{"formula": "Mg4RhCu", "sg": "I422", "case": "(100) surface, 9.5 Å film", "xc": "DFT-PBEsol", "E_vac − EF [eV]": 3.4}
{"formula": "Au3O4", "sg": "P21/c", "case": "(010) surface, 13.6 Å film", "xc": "DFT-r2SCAN", "E_vac − EF [eV]": 6.6}